DFT results

DFT-HSE06 run on InGaZnO₄ (indium gallium zinc oxide) (space group P2/m), Zn antisite on the Ga site complexed with an O vacancy defect, Ga and Zn ordered in rows, charge 0, spin 1/2, on the O site with 2 Ga and 2 Zn at a mean 1.99 Å, about Cs symmetry, nucleus: In with 6 O at 2.16 to 2.21 Å, 4.86 Å from the atom with the most spin, mean of 2 alike (remark: this charge is never the stable one; the isotropic part lacks core polarization) finished: A_iso(¹¹⁵In) = 54.9 MHz, anisotropic ¹¹⁵In hyperfine interaction constant b (A∥ = a + 2b) = 0.84 MHz
HSE06-D3(BJ) on r²SCAN+rVV10 geometries run on single Xe atom on free-standing graphene, V6 vacancy (one missing hexagon), at the equilibrium physisorption geometry finished: m_opp,max within the PAW sphere = 0.58 μB, μ_max (PAW sphere) = 0.58 μB
rev-vdW-DF2 run on the reaction SiH2Cl2* → SiH2Cl* + Cl* on Si-terminated C54-TiSi2(111) precovered with 3.9 (Cp) per nm², 1.82 nm² cell (remark: this method missed its lab check on clean surfaces' barriers; the layer has a lower arrangement that the search missed; the barrier may be too high, as the path starts above the reactants' lowest state; only an estimate, as no saddle converged; it binds differently on the clean surface; the clean surface's cell may differ in width; the clean surface's value is doubtful; further bonds break past the saddle) finished: ΔE_TS relative to the clean surface (gas-phase reference for both) = 1.20 eV
DFT-HSE06 run on low quartz (silicon(IV) oxide), Zr-on-Si substitution complexed with a native O interstitial, total magnetization (μB): 1 for q = -1, 0 for q = -2, metastable minimum for q = -1 (remark: such values missed their lab check) finished: lattice relaxation energy in charge state -1, starting from the relaxed structure of charge state -2 = 1.72 eV, Huang–Rhys factor in charge state -1, starting from the geometry of charge state -2 = 48, accepting-mode phonon energy ħΩ for charge state -1, along the -1/-2 configuration coordinate = 31 meV, lattice relaxation energy in charge state -2, starting from the relaxed structure of charge state -1 = 2.08 eV, Huang–Rhys factor in charge state -2, starting from the geometry of charge state -1 = 51, accepting-mode phonon energy ħΩ for charge state -2, along the -1/-2 configuration coordinate = 36 meV
DFT-HSE06 run on 4H-carborundum (space group P6₃mc), O-on-C substitution complexed with a S-on-C substitution, global-minimum configuration found for each charge state (remark: not checked against measurements) finished: minimum eigenvalue of the elastic dipole tensor P(q = +2), electron chemical potential at the VBM (positive for a defect that expands the host) = 2.4 eV, intermediate principal value of the elastic dipole tensor (positive = expansive) for charge state +2, Fermi level at the VBM = 11.6 eV, maximum eigenvalue of the elastic dipole tensor P_ij for q = +2 and E_F = E_VBM (positive = expansive) = 31.5 eV
HSE06 ΔSCF on r²SCAN geometries run on amorphous In-Zn oxide (In:Zn = 1:5), Zn atom (neighbours O at 1.96, 2.00, 2.02 and 2.02 Å; nearest metal Zn at 3.07 Å), defect-free, quenched sample 6 (remark: not checked against measurements; a learned potential made the glass) finished: Zn 2p core-level binding energy shift relative to the Zn average in the defect-free film = -0.08 eV
DD-r²SCAN run on wurtzite AlN (space group P63mc), Mg on Al's site next to Ti on Al's site, in its lowest form at each charge (remark: not checked against measurements) finished: (0/+) thermodynamic transition level above the valence band edge = 0.69 eV, linear pressure coefficient of ε(+1/0) − E_VBM = -6 meV/GPa, pressure coefficient of E_C − ε(+1/0) = 49 meV/GPa
r²SCAN+rVV10 run on a-Si₃N₄ (NH₂ areal density = 4.3 nm⁻², NH areal density = 4.3 nm⁻²), etch step (*N)2(*NH)Si(NH2) + HF(g) + NH3(g) → (*N)2SiF(NH2)···*NH2 + NH3(g) (HF adding across the Si-N back bond (to *NH), with NH3 as the proton's relay), the Si atom with initial neighbours N 1.71 Å, N 1.71 Å, N 1.81 Å, N 1.85 Å, 1.16 nm² slab cell (remark: not checked against measurements; its edge-sharing tetrahedra may be unusually reactive; one patch of a glass that a learned potential made; one site of one small amorphous model; other bonds change too; the surface is metastable, as it has a lower form) finished: relative energy of the separated products (separated reactants = 0) = -2.92 eV, ΔE_rxn from isolated reactants to adsorbed products (before desorption) = -3.60 eV, energy required to desorb the volatile reaction product = 0.68 eV
ωB97M-V//ωB97X-D3(BJ) run on gaseous CoF(tmeda), name: fluoro(tetramethylethylenediamine)cobalt (remark: not checked against measurements) finished: IE_ad = 5.29 eV
harmonic transition-state theory on r²SCAN+rVV10//rev-vdW-DF2 run on reaction Mo(PF3)* → Mo* + PF3* on Si-terminated hexagonal MoSi2(10-11) (remark: the same calculation in rev-vdW-DF2 missed its lab check on barriers; only an estimate, as no saddle converged) finished: log10 k_fwd (s⁻¹) at 200 °C = -0.4, log10 k_fwd (s⁻¹) at 300 °C = 2.1, log10 k_fwd (s⁻¹) at 400 °C = 3.8, log10 of the reverse rate constant in s⁻¹ at 300 °C, per site at unit coverages = 5.4
PBE0-D4//rev-vdW-DF2 run on gaseous La2(C4H14NSi2)6 in the saturated vapor over solid La2(C4H14NSi2)6 (C4H14NSi2 has SMILES C[SiH](C)[N-][SiH](C)C), 2 formula units per primitive cell of the P1̄ molecular crystal (remark: the same calculation in rev-vdW-DF2 missed its lab check on differences between like compounds; melting and decomposition are ignored; this method overstates metal-organics' vapor pressures, on average over tenfold) finished: vapor mole fraction y_i at P_sat = 1 Torr = 0.0012
DFT-HSE06 run on corundum (aluminum(III) oxide), Ca-on-Al substitution complexed with a Ge-on-Al substitution, charge +1, spin 1/2, about C1 symmetry, nucleus: O with 3 Al at 1.86 to 1.94 Å, 1 O at 2.12 Å and 1 Ca at 2.14 Å, 2.12 Å from the atom with the most spin finished: site-projected net spin of p character (PAW sphere) = 0.370 electrons
ωB97M-V//ωB97X-D3(BJ) run on gas-phase dissociation Rh(iPr-amd)(C2H4)⁺ → Rh(iPr-amd) + C2H4⁺, iPr-amd: N,N'-diisopropylacetamidinato (remark: not checked against measurements; a ground state's spin is unsure; spin-contaminated) finished: D(0 K) = 5.68 eV
r²SCAN+rVV10 run on amorphous SiOCN with 11 at.% H (Si₄₀O₄₀N₁₈C₁₀H₁₄ model), reaction Si-N + CH3OH → Si-OCH3 + H-N of one molecule with one Si-N bond, single site selected for a low product, r(Si–N) = 1.75 Å, 2 O + 2 N on the attacked Si, 3 Si on the leaving N, angles to the bond 125°/126° (remark: the glass is a bond-switching model) finished: ZPE(pre-reaction complex) − ZPE(free molecule) − ZPE(empty glass) = 0.05 eV, ZPE correction to the TS energy (relative to the gas-phase molecule and the empty glass) = -0.06 eV, ZPE(products) − ZPE(free reactant molecule) − ZPE(empty glass) = 0.08 eV
DFT-PBEsol run on Rh in bcc Mo at the Σ = 3 symmetric tilt boundary, GB plane (111), rotation axis [11̄0], 1 solute atom per 0.69 nm² (remark: only its sign in r2SCAN was checked against measurements) finished: Rice-Wang change in work of separation per solute atom, solute at its most stable site on either fracture surface (negative if embrittling) = 0.16 eV
PBEsol on HSE06 geometries run on rutile TiO2 (space group P42/mnm), Os on Ti's site, charge +3, spin 1/2, about D2h symmetry, nucleus: O with 3 Ti at 1.91 to 1.97 Å, 5.45 Å from the atom with the most spin, mean of 4 alike finished: ¹⁷O isotropic hyperfine coupling constant = -2.76 MHz, anisotropic part b of the ¹⁷O hyperfine interaction (A∥ = a_iso + 2b) = -0.13 MHz, C_Q(¹⁷O) = 0.98 MHz, local spin population from Voronoi analysis = 0.001 electrons
LAK on r²SCAN geometries run on Ga₂O₃ in the amorphous state, O atom (bonded to 3 Ga at 1.85 to 2.09 Å), melt-quench model no. 6, without defects (remark: such values missed their lab check; a learned potential made the glass) finished: C_Q (e²qQ/h) of ¹⁷O = 5.50 MHz
HSE06 on r²SCAN geometries run on amorphous gallium zinc oxide with an atomic Ga:Zn ratio of 1:1, Ga atom (bonded to 4 O; 2.98 Å from the defect) at an O vacancy (charge +2; the missing O was bonded to 2 Ga and 1 Zn; nearest metals Ga at 3.0 Å, Zn at 3.0 Å, Ga at 3.0 Å, Ga at 3.0 Å and Ga at 3.7 Å) (remark: such values missed their lab check; a learned potential made the glass; includes a lasting rearrangement of the glass) finished: C_Q (e²qQ/h) of ⁷¹Ga = 16.6 MHz
r²SCAN+rVV10 with HSE06 band edges run on ordered Ga₀.₅Al₀.₅Sb (space group P4̄m2), Bi-on-Al substitution, chemically ordered alloy (remark: such peaks were too low in GaN) finished: free-to-bound emission peak (radiative hole capture, initial q = 0) = 0.55 eV
r²SCAN+rVV10//rev-vdW-DF2 run on reaction AlH(N(CH3)2)2* → AlH(N(CH3)2)* + N(CH3)2* on Al/Cu-terminated θ-CuAl2(101) (remark: the same calculation in rev-vdW-DF2 missed its lab check) finished: barrier height from the adsorbed reactant to the transition state = 0.54 eV, transition-state energy relative to the gas-phase reactant = -2.16 eV
DFT-r2SCAN run on Ni₂Si (dinickel silicide) (space group Pnma), neutral Ni vacancy defect (remark: not checked against measurements) finished: defect formation energy with the Ni chemical potential set to bulk Ni = 1.15 eV
LC-ωPBE-D3(BJ)/SMD//B3LYP-D4 with no outer waters run on aqueous conversion of [Cd(C2H7O7P2)(H2O)4]⁺ (octahedral, singlet, ligand bound by 1 alcohol OH and 1 phosphoryl O, protonated at coordinated alcohol O and phosphoryl O ×3) to [Cd(C2H7O7P2)(H2O)5]⁺ (octahedral, singlet, ligand bound by 1 phosphoryl O, protonated at alcohol O and phosphoryl O ×3), balanced by liquid water; ligand, in any protonation state: 1-hydroxyethane-1,1-diphosphonate (remark: not checked against measurements) finished: standard Gibbs energy change (ΔG°, 25 °C) = 9.5 kJ/mol
ωB97M-V//r²SCAN+rVV10 run on fluorinated (1̄11) facet of m-ZrO₂ carrying 18.0 F per square nanometre, reaction Zr* + 4 F* + Htfac(g) → Zr vacancy + ZrF3(tfac)(g) + HF(g) (tfac = trifluoroacetylacetonate) at a top Zr atom (originally bonded to 6 F; already out on the surface, 6.4 Å from its lattice site), 1.33 nm² supercell with the surface rebuilt (remark: r2SCAN+rVV10 missed its lab check on which materials etch; the surface has many rebuilt forms, and lower ones may exist; the surface is metastable, as it has a lower form) finished: energy change of the overall reaction per etched atom = 2.34 eV
DD-PBE0 on HSE06 geometries run on wurtzite gallium mononitride, Li-on-Ga substitution complexed with a Mn-on-Ga substitution, charge 0, spin 1, about Cs symmetry, nucleus: Ga with 4 N at 1.87 to 2.04 Å, 3.21 Å from the atom with the most spin, mean of 2 alike (remark: the isotropic part lacks core polarization) finished: A_iso(⁶⁹Ga) = 22.1 MHz, axial hyperfine coupling constant b of ⁶⁹Ga (with A∥ = a + 2b) = 1.83 MHz